First-principles data

a trivalent silicon center bonded to one Si and two O atoms near the interface in SiO2-covered Si0.75Ge0.25(110) strained to match Si (1.4 Å into the amorphous SiO2 from interface 1, total charge 0, reaction: Si• + NH3 → Si-NH2 + H) was studied in RPBE (remark: one path at one site in one model; the released atom ends up bonded, not free; an end point may not be fully relaxed; not checked against measurements), where its energy of the reaction-path starting point relative to the neutral dangling bond and NH3 at infinite separation equals 1.03 eV.